DFT results

Calculations on the reaction ring-C6* → chain-C6* on Si-terminated tetragonal MoSi2(112) (chain-C6: a chain of bare carbon atoms, ring-C6: a ring of bare carbon atoms) with optB88-vdW//rev-vdW-DF2 (remark: not checked against measurements; a pose that displaces a surface atom is lower) yield a reaction energy at infinite separation of the adsorbed species of -2.11 eV.
With DFT-r2SCAN, we obtain for a Zn atom (bonded to 4 O at 1.95 to 2.05 Å) (the higher in coupling of 2 such) in amorphous indium gallium zinc oxide with an atomic ratio of In:Ga:Zn = 1:1:2 (quenched sample no. 1, free of defects) (remark: such values missed their lab check; a learned potential made the glass) a C_Q (e²qQ/h) of ⁶⁷Zn of 15.6 MHz and an EFG asymmetry parameter η of 0.70.
With rev-vdW-DF2//r2SCAN+rVV10, we obtain for the reaction TaCl5 → TaCl4* + Cl* at a full inhibitor layer of (dimethylamino)trimethylsilane (bound by SiMe3(NMe2) → SiC5H14N* + ½ H2; 2.0 per nm²) on bare (110) face of tungsten (A = 1.48 nm² per cell) (remark: not checked against measurements; the inhibitors move aside, over an unknown barrier) a reaction energy to the adsorbed products, relative to the separated reactants of -3.00 eV.
With B3LYP-D4/C-PCM with no outer waters, we obtain for aqueous [SbCl(OH)5]⁻ (octahedral, singlet) a Sb–Cl bond length of 2.509 Å, a length of the shortest Sb–OH bond of 1.995 Å and a maximum Sb–O bond length to a hydroxide ligand of 2.019 Å.
Calculations on a substitutional nickel impurity at the aluminum site (NiAl) in wurtzite AlN (P6₃mc) (M_tot = 2 μ_B at q = +1, M_tot = 3 μ_B at q = 0) with DFT-HSE06 yield a generalized coordinate change ΔQ, charge states +1/0 of 0.90 amu^½ Å and a peak atomic displacement for the +1/0 charge-state pair of 0.07 Å.
With transition-state theory on rev-vdW-DF2//r2SCAN+rVV10, we obtain for (cyclopentadienyl)tris(dimethylamido)hafnium adsorbed on a full inhibitor layer of diethyl sulfide (bound by Et2S → C4H9S* + ½ H2; 2.7 per nm²), less one molecule per cell, on bare (111) face of copper (in-plane cell area 1.48 nm², pressure of the gas 10 Pa) (remark: not checked against measurements; with estimated vibrations) a log10(equilibrium coverage) of the molecularly adsorbed species at 250 °C, as a fraction of sites and with reactions neglected of -8.4.
With ωB97M-V//ωB97X-D3(BJ), we obtain for the gas-phase dissociation YH(OMe)2⁺ (rearranged) → Y(OMe)2⁺ + H (remark: not checked against measurements) a 0 K dissociation energy of 1.03 eV.
Calculations on the reaction O-H* + Hf(NMe2)4 → O-Hf(NMe2)3* + HNMe2 (Hf(NMe2)4 = tetrakis(dimethylamido)hafnium) at a full inhibitor layer of ethanol (bound by EtOH + OH* → C2H5O* + H2O; 4.1 per nm²), less one molecule per cell, on amorphous TiO₂ film surface with an areal OH density of 4.1/nm² (in-plane cell area 1.46 nm², pressure of the gas 10 Pa) with transition-state theory on optB88-vdW//r2SCAN+rVV10 (remark: not checked against measurements; one patch of a glass that a learned potential made; with estimated vibrations) yield a log10 of net reaction events per site per second at 150 °C, disregarding competing reactions of -2.2, a log10 of net reaction events per site per second at 250 °C, disregarding competing reactions of -1.0 and a log10 of net reaction events per site per second at 350 °C, disregarding competing reactions of -1.8.
With PBE0-D3(BJ)//ωB97X-D3(BJ), we obtain for dissociative electron capture by ZnCl(OCH₂CF₃) in the gas phase giving ZnCl + OCH₂CF₃⁻ (remark: not checked against measurements) a thermodynamic energy threshold E_thr at 0 K of 1.18 eV.
With rev-vdW-DF2, we obtain for Ge_Ir in Ir(111) (site depth 2.2 Å) a perpendicular height of germanium measured from the outermost atoms of the clean surface of -2.16 Å, a shift of Ge from its lattice site of 0.03 Å, a shortest d(Ge–Ir) of 2.66 Å, a Bader net atomic charge Q(Ge) of 0.78 e and a largest atomic displacement in the host lattice of 0.02 Å.
With DFT-r2SCAN, we obtain for wurtzite GaN with Li on 4.17% of the cation sites and P on 4.17% of the cation sites (stress-free, one quasi-random Ga44Li2P2N48 cell) (remark: not checked against measurements) a squared thickness-mode coupling factor k_t² of 1.3 %.
With ωB97X-D3(BJ), we obtain for gaseous MoO2Cl2(NMe3)⁺ (doublet, in loosely held pieces, cation of: dichlorodioxo(trimethylamine)molybdenum) a ZPVE of 3.543 eV.